Computed values

Compound & Symmetry & Case & Functional & Fermi-level DOS per atom [states/(eV atom)] \\
\hline
AuAl2 & Fm-3m & aluminum atoms randomly occupying gold lattice sites, defect-to-lattice-site ratio 5.8:100, corresponding to 17% of the gold positions & r2SCAN on PBEsol geometries & 0.24 \\